DFT results

Task: estimate the PBEsol result for SnGeSi2O8 (P1) ((001) biaxial strain, ε = -2.4%).
Answer: conduction-band effective mass 0.60 m_0

Q: What does optB88-vdW give for NbMoN2 (P-6m2)?
A: The V/N is 10.7 Å^3/atom.

Task: estimate the PBEsol result for HfSnGe2O8 (Cmm2) ((001) biaxial strain, ε = +2.25%).
Answer: lowest zone-center optical phonon frequency (negative if imaginary) 104.7 1/cm, average electronic part of the relative permittivity 4.684 and static refractive index n(0) averaged over directions 2.164

Task: estimate the PBE result for Li4PdCdAl2 (R3m) (lattice parameters set to Li4PdCdIn2 values).
Answer: mean nearest-neighbour (NN) spacing 2.720 Å and Al-site bond length averaged over the 14 nearest neighbours 3.051 Å

Task: estimate the PBE+D3(BJ) result for ZrPtS4 (P2/m).
Answer: hole effective mass (harmonic mean over directions) 0.528 m_0

Task: estimate the PBEsol result for rock-salt YAs (Fm-3m) (remark: without LO-TO splitting).
Answer: highest-frequency Γ mode without LO–TO splitting 191 1/cm

Task: estimate the vdW-DF-C09 result for H12CuGeN2O6 (P-1) (remark: doubtful: it includes the strain energy of another functional's geometry).
Answer: E_f -0.95 eV atom⁻¹

Task: estimate the PET-OMat-S (machine-learned potential) result for AlYO3 (P3m1) (+2% equibiaxial strain in (0001), other strain components zero).
Answer: elastic strain energy 10.46 meV per atom and mean in-plane normal stress in the tension-positive convention 6.265 GPa

Task: estimate the PBEsol result for Cd3Zn3Ga2 (Amm2).
Answer: V/N 18.0 Å^3/atom

Q: What does PET-MAD-S 1.6 (machine-learned potential) give for GaYN2 (Cm)?
A: The V/N is 14.0 Å^3/atom.

Q: What does PBE give for RhCo (P3m1) ((0001) biaxial strain, ε = -2.4%)?
A: The magnetic moment is 0.87 μB per atom.

Q: What does PBEsol give for NaLiMn3O6 (C2) (+2% axial strain in the [100] direction)?
A: The magnetic moment is 0.45 μB per atom.

Task: estimate the rev-vdW-DF2 result for FeTaS2Te2 (P-6m2).
Answer: E_f -0.26 eV atom⁻¹

Task: estimate the PBE result for B11 TiCu (at a pressure of 6 GPa).
Answer: unit-cell edge length a 3.078 Å, unit-cell parameter c 5.851 Å, ρ_calc 6.677 g/cc, mean nearest-neighbour (NN) spacing 2.570 Å, min. Ti–1NN distance 2.608 Å and distance from titanium to the furthest atom in its first coordination sphere 3.121 Å
In the lab, TiCu (amorphous) at ambient pressure shows a density of 6.25 g/cm³. In the lab, TiCu (γ, B11, P4/nmm) at ambient pressure shows a = 3.107, c = 5.919 Å.

Task: estimate the TPSS result for ZrTaC2 (P4/mmm).
Answer: E_f -0.88 eV atom⁻¹

Q: What does GFN1-xTB (tight binding) give for SiC (Pmm2) (+2.4% biaxial strain in the (010) plane, other dimensions held)?
A: The density of electronic states g(E) within roughly 0.2 eV on either side of the Fermi level is 0.208 states/eV per atom, the elastic strain energy is 16.03 meV per atom and the mean in-plane normal stress in the tension-positive convention is 8.879 GPa.